Calculated properties

With DD-PBE0 on HSE06 geometries, we obtain for the Zn_Si defect in 4H-silicon carbide (4H polytype, charge +1, spin 3/2, on the hexagonal site of Si, about C3v symmetry, nucleus: C with 4 Si at 1.88 to 1.90 Å, 2.95 Å from the atom with the most spin, mean of 3 alike) a carbon-13 contact hyperfine coupling of 2.41 MHz, a dipolar ¹³C hyperfine coupling constant T (A∥ = a_iso + 2T) of 1.65 MHz and a spin-up minus spin-down electron count in the atom's Voronoi cell of 0.047 electrons.